DFT results

Crystal	Space group	Functional	DOS within ~0.2 eV of EF [states/eV per atom]
ordered Hf0.4Ti0.6N	R-3m	TPSS	0.402